Simulation summary

| formula | space group | case | functional | remark | result | measured |
|---|---|---|---|---|---|---|
| ordered Ge<sub>1.5</sub>Si<sub>1.5</sub>N<sub>4</sub> | Pm, No. 6 | Ga at the Ge position (Ga<sub>Ge</sub>) (site 2 of 3), 1/6 substitution | vdW-DF | doubtful: the moment doesn't fit the electron count, so bands are partly filled on this k-mesh | calculated widest gap near the Fermi level 3.499 eV; calculated gap between filled and empty levels 0.000 eV | - |
| Cu<sub>4</sub>Ga<sub>3</sub>InO<sub>8</sub> | P2/m, No. 10 | neutral Cu vacancy (V<sub>Cu</sub>) (site 1 of 2), calculated in a cell of 32 atoms | HSE06 | - | calculated widest gap near the Fermi level 1.478 eV; calculated gap between filled and empty levels 0.000 eV; net spin moment of the cell 1 μB; largest spin moment on one atom 0.273 μB | - |
| yttrium hafnate pyrochlore | - | Bi at the Hf position (Bi<sub>Hf</sub>), 1/8 substitution | r²SCAN+rVV10 | - | calculated widest gap near the Fermi level 2.497 eV; calculated gap between filled and empty levels 0.473 eV | - |
| AsIMg<sub>2</sub> | P3m1, No. 156 | Li at the Mg position (Li<sub>Mg</sub>) (3-fold site), 1 in every 18, with -0.75% equibiaxial strain parallel to (0001) in the ordered crystal's frame | PBEsol | - | calculated widest gap near the Fermi level 0.732 eV; calculated gap between filled and empty levels 0.000 eV | - |
| ordered In<sub>0.4</sub>Ga<sub>0.6</sub>P | Cm, No. 8 | As at the P position (As<sub>P</sub>) (next to 4 Ga), 1/15 substitution | HSE06@PBE | - | calculated widest gap near the Fermi level 1.597 eV; calculated gap between filled and empty levels 1.597 eV | In0.4Ga0.6P (alloy, F-43m): optical gap = 1.85 eV (approximate, 3.5-4 nm film made by ion implantation on GaP(111), optical absorption) |
| MgZnO2 | P3m1 | neutral Mg-on-Zn antisite, 36-atom cell | mBJ | - | calculated widest gap near the Fermi level 3.663 eV; calculated gap between filled and empty levels 3.663 eV | Mg0.5Zn0.5O (alloy): band gap = 4.5 eV (film) |
| ordered Li<sub>0.8</sub>Na<sub>0.2</sub>F | I4/mmm, No. 139 | - | LDA | - | calculated widest gap near the Fermi level 7.678 eV; calculated gap between filled and empty levels 7.678 eV | - |
| ordered MgTe<sub>0.5</sub>S<sub>0.5</sub> | P-4m2, No. 115 | neutral Te vacancy (V<sub>Te</sub>), calculated in a cell of 32 atoms | HSE06 | - | calculated widest gap near the Fermi level 1.758 eV; calculated gap between filled and empty levels 1.758 eV | - |